DFT results

## Ho6ScSe8 in Fm-3m
r²SCAN results
shear modulus G: 46 GPa
Young's modulus (Y): 115 GPa

## Ca2Ti4O7 in I4/mmm, (100) slab
r²SCAN results
γ_surf: 0.97 J/m^2

## ScZrBi in I4/mmm
r2SCAN+rVV10 results
net magnetic moment μ: 0.00 μB per atom

## Ge(CN2)2 in P-4n2, (102) slab
r²SCAN results
γ_surf: 0.33 J/m^2

## (NH4)3CuAl4(NH3)F16 in P1
r2SCAN+rVV10 results
atomic volume: 8.3 Å³ per atom

## Pd15PtGe5Te6 in Cm
r²SCAN results
enthalpy of formation: -0.41 eV per atom

## RbCdCl3 in Pnma, (001) surface
r2SCAN+rVV10 results
γ_surf: 0.34 J/m^2

## Ag4Ru4O13 in P2/c, (11-1) surface
r²SCAN results
γ_surf: 0.88 J/m^2

## Sr2Bi2Se5 in P-3m1
HSE06 with spin-orbit coupling results
HSE06 direct–fundamental gap difference including SOC: 0.00 eV
SOC-induced band gap narrowing (HSE06): 0.65 eV

## LiCuO2 in P-4m2, (001) slab
r2SCAN+U results
E_vac − E_VBM: 6.66 eV

## MgSc4Al6O16 in C2/m
HSE results
calculated energy gap: 6.14 eV

## Fe3Ni4Al in I4/mmm
r²SCAN results
maximum local magnetic moment: 3.05 μ_B
magnetization: 1.40 T
Fermi-level spin polarization magnitude: 50 %
FM stabilisation energy against the most favourable competing order: 79 meV per magnetic atom